{"formula": "near-interface Si dangling bond backed by three Si, Si₂N₂O on Si(001)", "case": "1.0 Å into the Si from interface 2, total charge 0, reaction: Si• + HF → Si-F + H", "xc": "RPBE", "remark": "one path at one site in one model; a route with other bond changes is lower; the released atom ends up bonded, not free; not checked against measurements", "forward energy barrier [eV]": 0.91, "reverse reaction barrier [eV]": 1.32}
{"formula": "CH₂C(O)CHC(CH₂)O on Ru(10-15)", "xc": "optB88-vdW//rev-vdW-DF2", "remark": "the same calculation in rev-vdW-DF2 missed its lab check", "reaction energy to form it from the gases CH₄, H₂O and H₂ [eV]": 3.12}
{"formula": "amorphous SiO₂ with 4.1 OH per 100 Å² of surface", "case": "reaction [C8H11O2Si]* + Ru(tmm)(CO)3 → [C8H11O2Si]Ru(tmm)(CO)2* + CO (Ru(tmm)(CO)3 = tricarbonyl(trimethylenemethane)ruthenium) at a full inhibitor layer of trimethoxy(phenyl)silane (bound by SiPh(OMe)3 + H* → SiC8H11O2* + CH4O; 2.1 per nm²), supercell area of 1.45 nm²", "xc": "HSE06-D3(BJ)//r²SCAN+rVV10", "remark": "not checked against measurements; one patch of a glass that a learned potential made; the slab has a lower form", "reaction energy before product desorption, relative to the separated reactants [eV]": 0.95, "overall reaction energy, separated reactants to separated products [eV]": 1.10}
{"formula": "gas-phase dissociative ionization e⁻ + ScCl2(OMe) → ScCl2 + OCH3⁺ (rearranged) + 2 e⁻", "xc": "CCSD(T)//ωB97X-D3(BJ)", "remark": "not checked against measurements", "thermochemical threshold at 0 K [eV]": 12.65}
{"formula": "gaseous SbCl5", "case": "name: antimony pentachloride", "xc": "PBE0-D3(BJ)//ωB97X-D3(BJ)", "remark": "not checked against measurements", "vertical ionisation energy (VIE) [eV]": 10.96, "AIE [eV]": 10.42, "E(neutral) − E(anion) with both at the neutral equilibrium geometry [eV]": 2.62, "adiabatic EA [eV]": 3.67, "anion VDE [eV]": 4.40}
{"formula": "bare C54-TiSi2(001)", "case": "In atom (in C2H6In; bonded to 2 C, and to 2 Si and 2 Ti of the surface) of reacted InMe3 (split into C2H6In (on Si and Ti) and CH3 (on Si)), coverage 0.64 per nm²", "xc": "PBEsol ΔSCF on r²SCAN+rVV10 geometries", "remark": "its lab check passed, but had no case like this; the thin slab distorts; the surface is metastable, as it has a lower form; its calibration, in a metal, may not carry over; other products may be lower", "In 3d5/2 XPS peak position on a Fermi-referenced binding-energy scale calibrated with one measured line [eV]": 444.15}
{"formula": "H2O impurity (one molecule, intact or as two OH) in underdense amorphous InGaZnO₄ (5.24 g/cm³)", "case": "at a site beside a void where it rests at charge 0 as two hydroxyls, with O bonded to Ga at 1.89 Å, In at 2.20 Å, and O bonded to Zn at 2.11 Å, Zn at 2.12 Å, In at 2.28 Å, Fermi level at the conduction band minimum, against water vapour", "xc": "DD-PBE0", "remark": "a learned potential made the glass; not checked against measurements, and a related check on crystals missed; without dispersion; one site in one model; includes a lasting rearrangement of the glass", "defect formation energy, q = 0 [eV]": -1.30}
{"formula": "the gas-phase reaction Si2Cl6 → SiCl4 + SiCl2", "xc": "transition-state theory on CCSD(T)//PBE0-D3(BJ) with Lindemann falloff", "remark": "the same calculation in ωB97M-V missed its lab check on main-group rates", "log10(k/s⁻¹) at 300 °C and 100 Pa N₂": -4.8}
{"formula": "amorphous 1:3:2 indium-gallium-zinc oxide", "case": "O atom (bonded to 1 Ga and 2 Zn at 1.79 to 2.01 Å), quenched, defect-free, sample ID 1", "xc": "DFT-r2SCAN", "remark": "such values missed their lab check; a learned potential made the glass", "oxygen-17 quadrupolar coupling C_Q [MHz]": 3.49, "EFG asymmetry parameter η": 0.89}
{"formula": "interstitial Ru in a-SiCN:H with 39 at.% H", "case": "electron chemical potential at midgap", "xc": "PBEsol on r²SCAN geometries", "remark": "not checked against measurements; the glass is a bond-switching model", "lowest-energy charge state [e]": 0.00}
{"formula": "freestanding (210)-oriented antipolar Pbca Hf₀.₅Zr₀.₅O₂ thin film with a thickness of 12 cation layers", "case": "orientation given in the axes of a 10.0 × 5.2 × 5.1 Å cell, Hf planes alternating with Zr planes, both faces clean", "xc": "r²SCAN+rVV10", "remark": "not checked against measurements; the k-mesh can miss a band edge", "ionisation potential referenced to the higher of the two faces' vacuum levels [eV]": 5.88, "ionization energy of the surface with the lower vacuum level [eV]": 5.70, "electron affinity of the surface with the higher vacuum level [eV]": 1.99, "EA (lower-vacuum-level face) [eV]": 1.81, "computed energy band gap (counting any surface states) [eV]": 3.9}
{"formula": "diamond cubic elemental silicon", "case": "single vacancy, spin magnetic moments of 1 and 0 μB in charge states -1 and -2, respectively", "xc": "DFT-HSE06", "remark": "the spin is unsure; other motions may carry the capture; the carrier moves to other atoms on the way, and a lower barrier may exist; one vibration describes it poorly; such barriers missed their lab check, and real ones can be far lower", "Marcus-theory energy barrier to hole capture, initial charge -2 [eV]": 0.34}
{"formula": "the reaction ScBr3* + AlH2* → AlH2Br* + ScBr2* on Al/Sc-terminated Al3Sc(111)", "xc": "r²SCAN+rVV10//rev-vdW-DF2", "remark": "the same calculation in rev-vdW-DF2 missed its lab check", "E_act vs. separately adsorbed reactants [eV]": 1.52}
{"formula": "β-Si₃N₄(0001) with 6.0 NH₂/nm² and 6.0 NH/nm²", "case": "band of the bend of NH bonded to two Si (the 4th highest in wavenumber of 4 such; one mode per cell) at the reacting site after the step N-H* + Si(nPr)Cl3 → N-Si(nPr)Cl2* + HCl, simulation cell of 1.5 nm²", "xc": "DFT-PBEsol", "remark": "not checked against measurements; the product may have lower forms; rough, from few k-points", "per-cell infrared absorption intensity summed over x and y in the surface plane [km/mol]": 87}
{"formula": "Ni(CH₃N(CH₃)CH₂CHN(CH₃)CH₃)Cl₂(ad) → NiCl₂(ad) + CH₃N(CH₃)CH₂CHN(CH₃)CH₃(ad) on NiSi₂(111) (Si-terminated)", "xc": "RPBE//rev-vdW-DF2", "remark": "the path may rise further; only an estimate, as no saddle converged", "reaction barrier measured from the adsorbed reactant [eV]": 0.00}
{"formula": "α-aluminium oxide", "case": "Si-H pair (Si(Al)–Hᵢ), charge -1, spin 1/2, about C3 symmetry, nucleus: O with 3 Al at 1.78 to 1.88 Å, 2.6 Å from the atom with the most spin, mean of 3 alike", "xc": "DFT-HSE06", "p-orbital spin population in the atom's PAW sphere [electrons]": 0.031}
{"formula": "antipolar orthorhombic (Pbca) Hf0.5Zr0.5O2 with Ga on 6.25% of the cation sites and Ta on 6.25% of the cation sites", "case": "stress-free, one quasi-random Hf14Zr14Ga2Ta2O64 cell", "xc": "DFT-PBEsol", "remark": "not checked against measurements", "minimum pseudocubic lattice parameter [Å]": 4.982, "intermediate pseudocubic lattice constant [Å]": 5.040, "largest of the three pseudocubic cell lengths [Å]": 5.209}
{"formula": "dissociation of adsorbed Al(CH₃)₂F into adsorbed Al(CH₃)₂ and F on Mo(111)", "xc": "RPBE//rev-vdW-DF2", "remark": "this method puts whole depositions too far uphill", "ΔE_rxn (species adsorbed separately) [eV]": 0.39}
{"formula": "4H-SiC", "sg": "P63mc", "case": "Ga on Si's site, in its lowest form at each charge", "xc": "DD-r²SCAN", "remark": "not checked against measurements", "lowest eigenvalue of the elastic dipole tensor in charge state 0 (positive for lattice expansion) [eV]": 1.2, "intermediate eigenvalue of the elastic dipole tensor in charge state 0 (positive for lattice expansion) [eV]": 8.7, "P_1 in the 0 charge state (elastic dipole principal values ordered P_1 ≥ P_2 ≥ P_3, positive for dilatation of the crystal) [eV]": 8.9}
{"formula": "GaAs", "sg": "F-43m", "case": "recoiling As atom, bonded to 4 Ga, 144-atom cell at 0 K, kicked about 3° off [111], 68° from pointing at a bonded neighbour, on a line that passes 2.1 Å from the Ga atom 4.2 Å ahead, one trajectory after a recoil of 11.9 eV", "xc": "r²SCAN molecular dynamics", "PKA displacement at t = 59.28 fs [Å]": 2.60, "PKA displacement at t = 95.11 fs [Å]": 3.23, "PKA displacement at t = 140.11 fs [Å]": 3.72, "PKA displacement at t = 200.11 fs [Å]": 3.97, "PKA displacement at t = 305.11 fs [Å]": 4.07, "PKA displacement at t = 455.11 fs [Å]": 4.06}
{"formula": "HfO₂:(Y,Nb) in the polar Pca2₁ phase, on 6.25% and 6.25% of cation sites respectively", "case": "fully relaxed, one Hf₂₈Y₂Nb₂O₆₄ special quasirandom structure (SQS), single-domain, x_1 along the long axis and x_3 along P, with P referenced to fluorite", "xc": "DFT-PBEsol", "remark": "not checked against measurements", "elastic modulus C11 [GPa]": 374, "elastic modulus C22 [GPa]": 388, "elastic modulus C33 [GPa]": 377, "elastic modulus C23 [GPa]": 129, "elastic modulus C13 [GPa]": 114, "elastic modulus C12 [GPa]": 147}
{"formula": "polar o-phase (Pca21) ZrO₂ (001) film with 12 layers of metal ions and vacuum on both sides", "case": "P ∥ c, 2 H₂O(ads) per face and 1 H⁺ transferred (+ face → − face) per 27 Å² cell", "xc": "r²SCAN+rVV10", "remark": "not checked against measurements", "separation of cation layers 7 and 8 (layer 1 at the face with positive polarization charge) [Å]": 2.539, "separation of cation layers 8 and 9 (layer 1 at the face with positive polarization charge) [Å]": 2.540, "separation of cation layers 9 and 10 (layer 1 at the face with positive polarization charge) [Å]": 2.539, "separation of cation layers 10 and 11 (layer 1 at the face with positive polarization charge) [Å]": 2.547, "separation of cation layers 11 and 12 (layer 1 at the face with positive polarization charge) [Å]": 2.528}
{"formula": "polar orthorhombic HfO₂ whose cation sites are 12.5% Al and 6.25% Ge, with 3.12% of the O sites vacant to compensate", "case": "fully relaxed Hf₂₆Al₄Ge₂O₆₂ supercell, one special quasi-random structure", "xc": "r²SCAN+rVV10", "remark": "not checked against measurements; the polar phase is strongly distorted", "average ion-clamped dielectric constant ε_∞": 4.49}
{"formula": "amorphous In-Zn oxide (In:Zn = 5:1)", "case": "O atom (bonded to 4 In and 1 Zn; 2.93 Å from the defect) at interstitial H (charge -1; as a hydroxyl; nearest metals Zn at 2.1 Å, In at 2.5 Å, In at 2.5 Å, In at 2.6 Å and In at 3.2 Å)", "xc": "DFT-r2SCAN", "remark": "such values missed their lab check; a learned potential made the glass; it may ionize in a larger cell; metals trap two of the electrons, and in HSE06 such forms are almost never as stable as charge +1", "oxygen-17 quadrupolar coupling C_Q [MHz]": -0.93, "EFG asymmetry parameter η": 0.77}